Relaxed structures from a DFT study of Sn on Se's site in MgZn7Se8 (F-43m)

They can include metastable forms and reference structures, such as a clean host or a free molecule. Learned potentials proposed many of the starting structures, and made any amorphous part.

A periodic cell (Mg4Se31SnZn28, charge +2, atomic moments summing to 1.2 μB), relaxed in r2SCAN with forces of up to 0.11 eV/Å left:
64
Lattice="0 11.4043 0 -11.4043 0 0 0 0 11.4043" pbc="T T T"
Zn -8.561 2.833 0.029
Zn -2.842 2.809 0.037
Mg -5.711 5.691 0.012
Zn 0 5.66 0.029
Zn -2.865 8.531 0.029
Zn -8.591 8.558 0.037
Zn -5.741 11.399 0.029
Mg 0.001 11.4 0.005
Se -4.288 1.407 1.426
Se -1.428 4.253 1.439
Se -9.991 7.112 1.425
Se -1.467 9.931 1.441
Se -7.146 9.97 1.44
Se -9.948 1.447 1.468
Se -7.163 4.237 1.469
Se -4.252 7.144 1.454
Zn -2.833 0.007 2.817
Zn -5.73 2.817 2.835
Zn -8.583 5.672 2.835
Zn -2.853 5.702 2.815
Zn -5.695 8.543 2.813
Zn -11.392 8.564 2.816
Zn -8.573 0 2.869
Zn -11.394 2.825 2.865
Se -7.171 1.461 4.247
Se -9.94 4.23 4.246
Se -1.43 7.135 4.197
Se -4.268 9.971 4.196
Se -1.436 1.413 4.271
Se -4.245 4.259 4.279
Se -7.139 7.155 4.277
Se -9.985 9.958 4.272
Zn -6.045 5.356 5.399
Zn -2.656 8.746 5.465
Zn -11.394 0 5.67
Mg -5.706 0.01 5.694
Zn -8.589 2.813 5.699
Zn -2.853 2.789 5.729
Mg -11.39 5.695 5.694
Zn -8.607 8.543 5.728
Se -9.993 1.405 7.123
Se -1.409 4.177 7.133
Se -7.224 9.99 7.132
Se -4.261 1.445 7.17
Se -7.154 4.244 7.18
Se -9.954 7.138 7.171
Se -1.419 9.984 7.15
Sn -4.094 7.307 7.341
Zn -8.6 0.018 8.583
Zn -2.866 0.025 8.562
Zn -11.381 2.799 8.582
Zn -5.706 2.794 8.584
Zn -8.607 5.69 8.583
Zn -11.378 8.534 8.557
Zn -2.663 5.411 8.737
Zn -5.99 8.738 8.737
Se -7.146 1.406 9.994
Se -1.468 1.446 9.954
Se -4.272 4.182 9.991
Se -9.992 4.251 9.997
Se -7.22 7.129 9.988
Se -1.439 7.123 9.97
Se -9.955 9.93 9.952
Se -4.276 9.959 9.972

A periodic cell (Mg8Se63SnZn56, charge +2, atomic moments summing to 1.2 μB), relaxed in r2SCAN:
128
Lattice="-11.4043 0 11.4043 0 11.4043 11.4043 -11.4043 11.4043 0" pbc="T T T"
Zn -2.828 2.813 0.034
Mg -5.701 5.697 0.033
Zn -8.597 8.58 0.037
Zn -2.828 0.041 2.804
Zn -11.368 8.582 2.807
Zn -8.549 5.696 2.852
Zn -2.855 5.7 2.865
Zn -5.708 8.551 2.864
Se -4.282 4.27 4.27
Se -7.134 7.122 4.271
Se -9.971 9.976 4.27
Se -12.833 12.836 4.271
Zn -14.058 8.748 5.435
Mg -5.702 0.034 5.694
Zn -8.55 2.856 5.693
Zn -2.853 2.868 5.695
Mg -11.366 5.7 5.697
Zn -5.704 5.702 5.699
Mg -0.02 5.694 5.697
Zn -2.859 8.546 5.704
Zn -8.541 8.554 5.695
Zn -11.378 11.433 5.661
Mg -5.708 11.382 5.698
Zn -8.59 14.22 5.686
Se -7.133 4.272 7.122
Se -4.282 7.122 7.125
Se -12.829 9.981 7.142
Se -9.988 12.819 7.134
Se -9.935 7.155 7.154
Se -7.164 9.939 7.159
Se -15.657 12.877 7.151
Se -12.869 15.644 7.159
Zn -2.86 5.702 8.545
Zn -11.355 8.543 8.543
Zn -5.704 8.546 8.546
Zn -8.551 11.387 8.546
Zn -14.27 11.461 8.539
Zn -11.426 14.258 8.547
Zn -8.599 0.041 8.574
Zn -11.371 2.813 8.577
Zn -5.709 2.867 8.55
Zn -8.54 5.699 8.551
Zn -0.023 8.562 8.564
Zn -2.842 11.383 8.566
Zn -5.687 14.186 8.559
Zn -8.628 17.122 8.557
Zn -14.049 5.442 8.749
Zn -17.391 8.749 8.744
Se -7.163 7.156 9.942
Se -9.95 9.942 9.944
Se -12.867 12.855 9.945
Se -15.65 15.644 9.941
Se -9.972 4.272 9.975
Se -12.82 7.139 9.985
Se -15.669 9.972 9.968
Se -4.281 9.971 9.974
Se -18.535 12.834 9.975
Se -7.14 12.817 9.977
Se -9.994 15.666 9.976
Se -12.837 18.526 9.974
Zn -11.376 5.663 11.433
Mg -5.708 5.695 11.386
Zn -14.268 8.539 11.448
Zn -8.551 8.546 11.389
Zn -2.846 8.56 11.384
Mg -22.805 11.406 11.407
Zn -17.146 11.43 11.429
Mg -11.406 11.4 11.403
Zn -5.706 11.39 11.393
Zn -19.96 14.256 11.412
Zn -14.262 14.26 11.387
Zn -8.561 14.251 11.404
Zn -11.421 17.103 11.392
Se -12.834 4.271 12.837
Se -9.99 7.132 12.819
Se -18.537 9.974 12.836
Se -7.141 9.973 12.823
Se -15.677 12.818 12.82
Se -4.292 12.827 12.823
Se -12.837 15.668 12.823
Se -9.984 18.516 12.826
Se -15.652 18.565 12.838
Se -15.656 7.154 12.872
Se -12.87 9.94 12.854
Se -21.348 12.865 12.863
Se -9.951 12.859 12.857
Se -7.17 15.639 12.857
Se -18.563 15.65 12.868
Se -12.864 21.349 12.854
Zn -8.595 5.69 14.215
Zn -5.69 8.556 14.194
Zn -8.561 11.406 14.249
Zn -17.124 14.22 14.22
Zn -11.407 14.25 14.249
Zn -14.259 17.124 14.191
Zn -11.426 8.544 14.255
Zn -19.959 11.417 14.252
Zn -14.265 11.384 14.256
Zn -22.801 14.255 14.251
Zn -5.711 14.26 14.256
Se -12.869 7.156 15.648
Se -15.651 9.938 15.646
Se -7.169 12.86 15.638
Se -9.948 15.638 15.636
Se -12.819 18.537 15.593
Se -15.672 21.392 15.592
Se -9.993 9.973 15.666
Se -12.837 12.818 15.669
Se -18.56 12.865 15.655
Se -21.346 15.65 15.651
Se -15.645 15.665 15.67
Se -18.555 18.569 15.662
Zn -17.482 16.742 16.74
Zn -8.624 8.557 17.118
Zn -11.42 11.39 17.103
Zn -14.255 14.187 17.123
Se -12.837 9.97 18.532
Se -9.987 12.828 18.514
Se -12.822 15.596 18.533
Se -18.624 21.396 18.531
Se -15.649 12.832 18.568
Se -18.549 15.662 18.576
Se -21.38 18.565 18.565
Sn -15.423 18.803 18.796
Se -12.862 12.856 21.353
Se -15.672 15.598 21.385
Se -18.622 18.533 21.395
Se -21.355 21.349 21.35

A periodic cell (Mg4Se31SnZn28, charge +4), relaxed in r2SCAN:
64
Lattice="0 11.4043 0 -11.4043 0 0 0 0 11.4043" pbc="T T T"
Zn -8.574 2.83 0.007
Zn -2.881 2.813 0.017
Zn -8.591 8.523 0.016
Zn -5.887 0.126 0.143
Zn -11.278 5.516 0.144
Mg -5.717 5.688 0.054
Zn -2.848 8.555 0.195
Se -4.301 1.416 1.407
Se -9.951 1.453 1.45
Se -1.463 4.246 1.427
Se -9.988 7.104 1.407
Se -7.158 9.941 1.427
Se -7.183 4.221 1.451
Se -4.263 7.141 1.478
Se -1.431 9.973 1.48
Zn -8.579 0.003 2.831
Zn -2.876 0.026 2.806
Zn -11.4 2.825 2.831
Zn -5.737 2.828 2.831
Zn -8.576 5.667 2.831
Zn -2.88 5.686 2.824
Zn -11.378 8.528 2.806
Zn -5.718 8.524 2.824
Se -7.184 1.449 4.217
Se -9.955 4.22 4.217
Se -4.264 4.251 4.25
Se -7.153 7.14 4.25
Se -1.42 7.107 4.193
Se -4.298 9.985 4.193
Se -1.46 1.425 4.251
Se -9.979 9.944 4.25
Zn -2.433 8.971 5.158
Zn -6.058 5.346 5.364
Zn -11.273 0.13 5.516
Mg -5.701 0.062 5.68
Zn -8.583 2.821 5.665
Zn -2.873 2.826 5.689
Mg -11.342 5.703 5.68
Zn -8.578 8.531 5.689
Se -9.996 1.408 7.106
Se -4.262 1.492 7.142
Se -7.167 4.237 7.145
Se -1.42 4.22 7.093
Se -9.912 7.142 7.142
Se -7.184 9.984 7.093
Se -1.463 9.941 7.193
Sn -3.297 8.106 8.125
Zn -8.585 0.015 8.52
Zn -11.389 2.819 8.52
Zn -5.729 2.817 8.535
Zn -8.587 5.675 8.535
Zn -2.874 0.184 8.559
Zn -11.219 8.531 8.558
Zn -2.471 5.177 8.94
Zn -6.227 8.933 8.94
Se -7.155 1.417 9.95
Se -1.446 1.489 9.953
Se -9.987 4.249 9.95
Se -4.311 4.202 9.979
Se -7.202 7.093 9.978
Se -1.448 7.173 9.961
Se -9.915 9.959 9.953
Se -4.231 9.955 9.961
Mg -11.391 0.013 11.397

A periodic cell (Mg8Se63SnZn56, charge +4), relaxed in r2SCAN:
128
Lattice="-11.4043 0 11.4043 0 11.4043 11.4043 -11.4043 11.4043 0" pbc="T T T"
Zn -2.838 2.8 0.053
Mg -5.681 5.718 0.079
Zn -8.601 8.566 0.053
Zn -2.837 0.061 2.792
Zn -11.345 8.568 2.795
Zn -5.705 2.885 2.878
Zn -8.522 5.703 2.878
Zn -2.829 5.724 2.928
Zn -5.682 8.576 2.927
Se -4.271 4.295 4.295
Se -7.109 7.133 4.295
Se -9.939 9.961 4.277
Se -12.847 12.867 4.275
Zn -13.834 8.978 5.18
Zn -11.188 11.622 5.505
Mg -5.685 0.079 5.713
Zn -8.524 2.883 5.697
Zn -2.83 2.928 5.721
Mg -11.322 5.719 5.717
Zn -5.674 5.733 5.733
Zn -8.478 8.576 5.722
Zn -2.834 8.569 5.742
Zn -8.56 14.247 5.702
Se -7.11 4.294 7.134
Se -4.256 7.147 7.148
Se -9.875 7.158 7.161
Se -12.837 9.971 7.196
Se -7.13 9.96 7.186
Se -9.958 12.847 7.175
Se -15.651 12.931 7.158
Se -12.847 15.677 7.185
Sn -14.668 8.146 8.148
Zn -5.688 14.2 8.542
Zn -8.609 17.122 8.543
Zn -8.604 0.058 8.563
Zn -11.348 2.801 8.565
Zn -5.683 2.928 8.574
Zn -8.477 5.723 8.576
Zn -2.835 5.744 8.569
Zn -11.175 8.565 8.567
Zn -5.662 8.569 8.57
Zn -0.01 8.579 8.577
Zn -8.496 11.413 8.567
Zn -2.825 11.395 8.579
Zn -14.246 11.639 8.573
Zn -11.396 14.313 8.568
Zn -13.83 5.179 8.977
Zn -17.626 8.975 8.97
Se -9.942 4.278 9.964
Se -12.835 7.192 9.978
Se -7.129 7.183 9.964
Se -15.619 9.978 9.982
Se -9.901 9.986 9.99
Se -4.26 9.996 9.996
Se -7.116 12.85 9.998
Se -18.53 12.866 9.962
Se -12.817 12.906 9.993
Se -15.621 15.676 9.961
Se -9.958 15.693 9.997
Se -12.811 18.549 9.996
Zn -8.496 8.566 11.415
Zn -2.824 8.582 11.393
Mg -22.791 11.417 11.414
Mg -11.369 11.435 11.436
Zn -5.694 11.407 11.403
Zn -19.944 14.27 11.435
Zn -14.24 14.315 11.416
Zn -8.543 14.27 11.422
Mg -17.093 17.115 11.412
Zn -11.404 17.116 11.403
Zn -11.195 5.515 11.618
Zn -14.243 8.576 11.642
Zn -17.297 11.619 11.622
Se -7.117 10 12.849
Se -4.301 12.85 12.844
Se -9.958 18.51 12.845
Se -15.626 18.587 12.849
Se -12.847 4.276 12.868
Se -15.646 7.16 12.933
Se -9.958 7.173 12.852
Se -18.529 9.96 12.869
Se -12.814 9.992 12.911
Se -15.632 12.849 12.854
Se -21.334 12.876 12.876
Se -9.925 12.886 12.882
Se -18.551 15.659 12.88
Se -12.81 15.695 12.851
Se -7.153 15.657 12.877
Se -12.847 21.365 12.88
Zn -8.56 5.704 14.248
Zn -5.689 8.545 14.198
Zn -14.265 17.125 14.2
Zn -11.391 8.569 14.316
Zn -19.943 11.436 14.267
Zn -14.237 11.419 14.317
Zn -8.542 11.429 14.265
Zn -22.777 14.269 14.265
Zn -17.104 14.25 14.251
Zn -11.384 14.271 14.264
Se -12.795 18.53 15.619
Se -15.685 21.417 15.612
Se -12.844 7.183 15.68
Se -15.62 9.96 15.678
Se -9.957 10.002 15.693
Se -18.549 12.876 15.663
Se -12.807 12.853 15.695
Se -7.153 12.883 15.653
Se -21.333 15.658 15.66
Se -15.635 15.676 15.676
Se -9.927 15.656 15.652
Se -18.539 18.577 15.671
Zn -17.447 16.769 16.769
Zn -8.606 8.546 17.117
Mg -17.093 11.409 17.118
Zn -11.404 11.407 17.117
Zn -14.265 14.204 17.121
Mg -22.798 17.114 17.118
Se -12.811 9.996 18.549
Se -9.96 12.849 18.508
Se -12.796 15.62 18.526
Se -18.593 21.415 18.522
Se -15.625 12.851 18.586
Se -18.539 15.671 18.578
Se -21.36 18.587 18.584
Se -12.848 12.882 21.362
Se -15.684 15.617 21.413
Se -18.589 18.526 21.413
Se -21.326 21.361 21.359

A periodic cell (Mg8Se63SnZn56, charge +3, atomic moments summing to 0.6 μB), relaxed in r2SCAN:
128
Lattice="-11.4043 0 11.4043 0 11.4043 11.4043 -11.4043 11.4043 0" pbc="T T T"
Mg -11.406 11.394 0.016
Mg -5.708 5.689 0.083
Zn -5.714 2.849 2.881
Zn -8.557 5.693 2.883
Zn -2.847 5.701 2.895
Zn -11.422 8.574 2.881
Zn -5.702 8.556 2.893
Zn -14.234 11.391 2.876
Se -4.28 4.277 4.28
Se -7.125 7.122 4.28
Se -9.95 9.99 4.257
Se -12.818 12.857 4.257
Zn -14.014 8.805 5.618
Zn -11.265 11.544 5.608
Mg -5.682 0.034 5.708
Zn -8.547 2.859 5.698
Zn -2.83 2.885 5.686
Mg -11.369 5.719 5.714
Zn -5.696 5.71 5.71
Mg -0.012 5.69 5.698
Zn -2.854 8.548 5.719
Zn -8.521 8.577 5.684
Mg -5.708 11.388 5.699
Se -7.129 4.276 7.124
Se -4.276 7.127 7.133
Se -9.904 7.165 7.146
Se -12.661 10.147 7.116
Se -15.644 12.902 7.146
Se -9.929 12.879 7.149
Se -7.155 9.945 7.167
Se -12.863 15.652 7.168
Sn -15.037 7.768 8.062
Zn -5.691 2.891 8.548
Zn -8.514 5.716 8.549
Zn -11.253 8.646 8.474
Zn -8.522 11.413 8.55
Zn -14.166 11.554 8.477
Zn -5.713 14.17 8.545
Zn -8.64 17.096 8.544
Zn -2.849 5.715 8.552
Zn -5.691 8.556 8.553
Zn -0.026 8.565 8.572
Zn -2.838 11.379 8.574
Zn -11.399 14.286 8.553
Zn -13.961 5.164 8.957
Zn -17.662 8.867 8.958
Se -12.891 7.202 9.842
Se -15.612 9.908 9.843
Se -9.971 4.261 9.94
Se -7.148 7.162 9.949
Se -18.546 12.835 9.939
Se -15.643 15.657 9.947
Se -9.908 9.966 9.97
Se -4.274 9.975 9.99
Se -7.13 12.822 10.008
Se -12.841 12.896 9.974
Se -9.987 15.678 10.008
Se -12.833 18.533 9.99
Zn -8.511 8.557 11.401
Zn -2.843 8.563 11.404
Mg -11.387 11.418 11.41
Zn -5.696 11.386 11.417
Zn -19.962 14.253 11.409
Zn -14.25 14.299 11.402
Zn -8.558 14.254 11.427
Mg -17.102 17.107 11.403
Zn -11.425 17.114 11.417
Zn -11.277 5.552 11.521
Zn -14.262 8.548 11.52
Zn -17.259 11.537 11.527
Zn -2.843 14.138 11.501
Zn -8.666 19.962 11.501
Se -12.851 4.267 12.838
Se -9.996 7.149 12.809
Se -18.537 9.954 12.838
Se -15.656 12.812 12.813
Se -15.648 7.156 12.893
Se -12.853 9.954 12.864
Se -7.123 9.973 12.856
Se -4.296 12.781 12.894
Se -21.344 12.867 12.855
Se -9.947 12.864 12.883
Se -18.568 15.643 12.855
Se -7.178 15.632 12.897
Se -12.837 15.689 12.859
Se -10.027 18.511 12.895
Se -15.644 18.57 12.863
Se -12.866 21.344 12.883
Zn -8.589 5.691 14.214
Zn -17.119 14.223 14.219
Zn -14.252 17.143 14.24
Zn -17.077 19.965 14.236
Zn -11.421 8.551 14.278
Zn -19.952 11.431 14.252
Zn -14.255 11.389 14.28
Zn -8.551 11.412 14.263
Zn -22.783 14.259 14.251
Zn -11.402 14.261 14.263
Se -18.554 12.869 15.647
Se -21.339 15.653 15.644
Se -18.565 18.558 15.647
Se -12.864 7.162 15.657
Se -15.641 9.94 15.655
Se -9.982 9.971 15.674
Se -12.838 12.829 15.678
Se -7.168 12.853 15.666
Se -15.655 15.649 15.653
Se -9.956 15.641 15.666
Se -12.874 18.565 15.701
Se -15.648 21.341 15.689
Zn -17.463 16.754 16.736
Zn -8.628 8.521 17.106
Zn -11.428 11.383 17.091
Zn -14.288 14.186 17.112
Zn -19.949 14.262 17.096
Se -12.831 9.975 18.536
Se -9.993 12.819 18.502
Se -12.849 15.606 18.532
Se -18.611 21.367 18.521
Se -15.646 12.827 18.579
Se -18.526 15.684 18.579
Se -21.384 18.564 18.576
Zn -8.621 11.43 19.952
Zn -11.385 14.192 19.956
Se -12.862 12.853 21.363
Se -21.352 21.344 21.359
Se -15.72 15.52 21.474
Se -18.681 18.489 21.468

A periodic cell (Mg8Se63SnZn56, charge +3, atomic moments summing to 0.6 μB), relaxed in r2SCAN:
128
Lattice="-11.4043 0 11.4043 0 11.4043 11.4043 -11.4043 11.4043 0" pbc="T T T"
Mg -5.689 5.711 0.049
Mg -11.382 11.388 0.006
Zn -11.309 8.563 2.753
Zn -5.697 2.854 2.869
Zn -8.527 5.685 2.865
Zn -2.853 5.733 2.905
Zn -5.72 8.574 2.884
Zn -8.569 11.427 2.875
Zn -11.399 14.244 2.876
Se -4.279 4.284 4.284
Se -7.129 7.125 4.287
Se -9.987 9.964 4.291
Se -12.871 12.842 4.286
Zn -13.88 8.79 5.207
Zn -11.323 11.521 5.598
Zn -8.512 2.843 5.701
Zn -2.86 2.9 5.727
Mg -11.323 5.677 5.713
Zn -5.696 5.718 5.714
Zn -8.523 8.561 5.702
Zn -2.855 8.56 5.722
Mg -17.089 11.422 5.73
Mg -5.712 11.384 5.697
Zn -8.598 14.22 5.711
Mg -11.402 17.109 5.722
Se -7.125 4.285 7.131
Se -4.268 7.128 7.135
Se -9.924 7.16 7.164
Se -7.159 9.939 7.174
Se -12.94 9.978 7.189
Se -10.002 12.807 7.173
Se -15.665 12.905 7.171
Se -12.861 15.661 7.178
Sn -14.782 7.823 7.733
Zn -11.302 8.578 8.518
Zn -5.681 8.553 8.547
Zn -5.703 14.165 8.528
Zn -5.718 2.887 8.577
Zn -8.509 5.719 8.559
Zn -2.851 5.718 8.564
Zn -19.939 11.39 8.582
Zn -8.538 11.379 8.569
Zn -2.83 11.373 8.568
Zn -11.402 14.304 8.569
Zn -11.406 19.963 8.568
Zn -14.325 11.579 8.662
Zn -17.184 8.81 8.804
Zn -13.841 5.119 8.925
Se -13.066 7.254 9.813
Se -7.143 7.164 9.948
Se -9.968 4.261 9.952
Se -9.958 9.941 9.966
Se -4.269 9.97 9.981
Se -7.137 12.814 9.987
Se -18.549 12.858 9.992
Se -12.822 12.902 9.985
Se -15.636 15.651 9.951
Se -9.945 15.689 9.986
Se -12.817 18.531 9.983
Se -15.698 10.172 10.153
Zn -8.525 8.549 11.385
Zn -19.929 8.569 11.406
Zn -2.828 8.562 11.382
Mg -11.394 11.413 11.431
Zn -5.709 11.378 11.39
Zn -2.851 14.166 11.443
Zn -19.956 14.254 11.432
Zn -14.252 14.287 11.418
Zn -8.545 14.255 11.419
Mg -17.104 17.095 11.4
Zn -11.388 17.116 11.391
Zn -14.357 8.659 11.546
Zn -17.198 11.552 11.557
Zn -11.177 5.441 11.652
Se -9.989 7.154 12.83
Se -7.133 9.966 12.831
Se -4.301 12.802 12.842
Se -12.791 15.67 12.827
Se -9.913 18.508 12.797
Se -15.627 18.557 12.837
Se -12.874 4.254 12.86
Se -15.658 7.166 12.907
Se -18.552 9.993 12.872
Se -12.838 9.955 12.893
Se -21.361 12.869 12.878
Se -15.653 12.882 12.892
Se -9.924 12.857 12.872
Se -7.144 15.635 12.869
Se -18.569 15.659 12.879
Se -12.851 21.342 12.866
Zn -8.582 5.699 14.244
Zn -5.686 8.524 14.184
Zn -2.836 11.422 14.217
Zn -14.248 17.091 14.177
Zn -11.415 8.556 14.304
Zn -14.25 11.405 14.287
Zn -8.543 11.407 14.264
Zn -11.379 14.245 14.26
Zn -17.116 14.267 14.273
Se -12.724 18.478 15.533
Se -9.91 15.62 15.647
Se -15.671 21.352 15.619
Se -12.857 7.166 15.677
Se -15.639 9.942 15.656
Se -9.954 9.968 15.689
Se -12.798 12.812 15.685
Se -7.135 12.844 15.651
Se -18.571 12.874 15.67
Se -21.357 15.648 15.661
Se -15.627 15.682 15.693
Se -18.55 18.561 15.662
Zn -17.466 16.753 16.771
Zn -11.389 11.379 17.119
Zn -14.268 14.159 17.1
Zn -19.979 19.96 17.147
Se -12.817 9.969 18.541
Se -9.919 12.782 18.516
Se -12.767 15.531 18.508
Se -15.638 12.817 18.569
Se -18.558 15.644 18.575
Se -21.349 18.569 18.581
Se -18.53 21.343 18.574
Zn -11.328 14.134 19.954
Zn -19.971 17.147 19.974
Se -12.849 12.844 21.356
Se -15.695 15.57 21.397
Se -18.507 18.566 21.354
Se -21.329 21.336 21.355

A periodic cell (Mg4Se31SnZn28, charge +3, atomic moments summing to 0.6 μB), relaxed in r2SCAN with forces of up to 0.11 eV/Å left:
64
Lattice="0 11.4043 0 -11.4043 0 0 0 0 11.4043" pbc="T T T"
Mg -11.357 0.047 0.009
Zn -8.547 2.863 0.034
Zn -2.827 2.856 0.031
Mg -5.661 5.747 0.026
Zn -8.549 8.576 0.033
Zn -5.677 0.048 0.089
Zn -11.366 5.73 0.08
Zn -2.811 8.598 0.066
Se -1.397 4.277 1.448
Se -7.133 10.012 1.449
Se -9.918 1.489 1.498
Se -4.245 1.489 1.475
Se -7.126 4.282 1.468
Se -9.92 7.157 1.471
Se -4.211 7.203 1.465
Se -1.407 9.996 1.474
Zn -2.756 0.097 2.828
Zn -5.753 2.827 2.818
Zn -8.58 5.651 2.82
Zn -2.751 5.79 2.761
Zn -11.304 8.648 2.829
Zn -5.634 8.652 2.766
Zn -8.547 0.034 2.885
Zn -11.372 2.863 2.882
Se -1.34 7.186 4.18
Se -4.229 10.068 4.174
Se -7.153 1.499 4.284
Se -1.398 1.474 4.321
Se -9.91 4.254 4.285
Se -9.926 10.002 4.325
Se -4.23 4.425 4.351
Se -6.973 7.163 4.366
Zn -6.403 4.97 5.387
Zn -2.614 8.8 5.406
Mg -5.655 0.066 5.718
Zn -8.696 2.713 5.74
Mg -11.342 5.753 5.718
Zn -0.027 11.376 5.724
Zn -2.818 2.853 5.759
Zn -8.543 8.587 5.768
Sn -4.551 6.853 6.086
Se -10.054 1.36 7.189
Se -4.209 1.491 7.186
Se -1.42 4.291 7.157
Se -9.915 7.198 7.185
Se -7.117 9.995 7.166
Se -1.452 9.954 7.152
Se -7.329 4.076 7.304
Zn -8.56 0.03 8.6
Zn -2.823 0.042 8.565
Zn -5.677 2.765 8.616
Zn -11.384 2.859 8.597
Zn -8.639 5.732 8.613
Zn -11.366 8.584 8.562
Zn -2.49 5.401 8.954
Zn -6.006 8.925 8.959
Se -7.118 1.412 10.044
Se -1.451 1.484 9.966
Se -4.264 4.237 9.974
Se -9.993 4.293 10.04
Se -7.169 7.145 9.972
Se -1.373 7.191 10.039
Se -9.923 9.95 9.966
Se -4.22 10.042 10.045

A periodic cell (Mg4Se31SnZn28, atomic moments summing to 1.2 μB), relaxed in r2SCAN with forces of up to 0.18 eV/Å left:
64
Lattice="0 11.4043 0 -11.4043 0 0 0 0 11.4043" pbc="T T T"
Zn -5.718 0.013 0.006
Zn -2.848 2.813 0.015
Zn -8.553 2.866 0.019
Zn -11.397 5.683 0.01
Mg -5.691 5.701 0.006
Zn -8.603 8.588 0.039
Zn -2.868 8.581 0.008
Se -4.282 1.428 1.421
Se -1.419 4.253 1.415
Se -9.98 7.124 1.421
Se -7.134 9.997 1.428
Se -1.443 9.974 1.434
Se -9.936 1.467 1.466
Se -7.152 4.244 1.471
Se -4.235 7.165 1.453
Zn -2.841 0.021 2.825
Zn -5.711 2.828 2.848
Zn -8.57 5.693 2.843
Zn -2.827 5.704 2.83
Zn -11.375 8.584 2.811
Zn -5.677 8.586 2.839
Zn -8.54 0.026 2.873
Zn -11.394 2.845 2.869
Se -1.375 7.155 4.149
Se -7.142 7.157 4.25
Se -4.203 9.976 4.189
Se -1.422 1.439 4.272
Se -7.137 1.452 4.271
Se -9.935 4.238 4.253
Se -4.264 4.273 4.255
Se -9.962 9.995 4.265
Zn -5.838 5.592 5.617
Zn -2.77 8.522 5.599
Zn -11.385 0.014 5.69
Zn -8.573 2.819 5.708
Zn -2.859 2.835 5.699
Mg -11.402 5.717 5.692
Zn -8.556 8.578 5.724
Mg -5.668 11.359 5.698
Se -9.976 1.423 7.128
Se -4.247 1.452 7.15
Se -7.177 4.249 7.146
Se -1.446 4.233 7.147
Sn -4.242 7.172 7.101
Se -1.393 10.01 7.084
Se -9.951 7.173 7.157
Se -7.16 9.951 7.183
Zn -5.713 2.827 8.537
Zn -0.015 8.585 8.524
Zn -2.863 11.367 8.521
Zn -8.559 0.015 8.565
Zn -0.004 2.82 8.551
Zn -8.595 5.707 8.565
Zn -2.77 5.584 8.692
Zn -5.834 8.499 8.68
Se -1.482 1.443 9.92
Se -9.954 9.961 9.938
Se -7.134 1.439 9.982
Se -4.261 4.188 9.981
Se -9.996 4.255 9.977
Se -7.261 7.127 10.04
Se -1.408 7.147 9.995
Se -4.298 9.982 9.978
Mg -11.4 0.032 11.389

A periodic cell (Mg4Se31SnZn28, charge +4), relaxed in HSE06 with forces of up to 0.13 eV/Å left:
64
Lattice="0 11.4043 0 -11.4043 0 0 0 0 11.4043" pbc="T T T"
Zn -5.678 0.047 0.004
Zn -8.567 2.837 0.02
Zn -11.356 5.726 0.005
Mg -5.705 5.699 0.138
Zn -2.829 8.57 0.072
Zn -2.665 2.723 0.152
Zn -8.684 8.743 0.156
Se -4.264 1.447 1.41
Se -9.95 1.452 1.444
Se -1.397 4.33 1.421
Se -9.954 7.14 1.412
Se -4.23 7.173 1.449
Se -7.073 10.008 1.422
Se -1.418 9.985 1.431
Se -7.173 4.229 1.459
Zn -8.547 0.014 2.826
Zn -2.815 0.032 2.817
Zn -5.688 2.844 2.806
Zn -11.389 2.858 2.824
Zn -8.557 5.714 2.807
Zn -2.844 5.742 2.817
Zn -11.372 8.586 2.819
Zn -5.661 8.561 2.817
Se -7.112 1.449 4.211
Se -4.204 4.243 4.224
Se -9.955 4.291 4.211
Se -1.41 7.148 4.205
Se -7.158 7.198 4.224
Se -4.255 9.996 4.203
Se -1.402 1.444 4.254
Se -9.959 9.998 4.255
Zn -6.075 5.327 5.161
Zn -2.484 8.921 5.348
Zn -8.725 2.679 5.479
Zn -11.375 0.026 5.672
Mg -5.667 0.03 5.684
Zn -2.834 2.791 5.686
Mg -11.373 5.737 5.684
Zn -8.611 8.566 5.686
Se -9.963 1.438 7.119
Se -4.228 1.451 7.136
Se -1.403 4.224 7.082
Se -9.953 7.176 7.138
Se -7.18 9.998 7.082
Se -1.382 10.021 7.148
Se -7.103 4.299 7.153
Sn -5.288 6.121 8.09
Zn -8.549 0.044 8.527
Zn -2.841 0.037 8.524
Zn -5.71 2.686 8.541
Zn -11.361 2.851 8.526
Zn -8.719 5.692 8.541
Zn -11.365 8.563 8.525
Zn -2.316 5.346 8.923
Zn -6.06 9.088 8.927
Se -1.441 1.486 9.901
Se -4.302 4.307 9.893
Se -7.096 7.1 9.892
Se -9.918 9.965 9.901
Se -7.141 1.427 9.989
Se -9.98 4.263 9.988
Se -1.374 7.2 10.01
Se -4.2 10.028 10.014
Mg -11.381 0.023 11.358
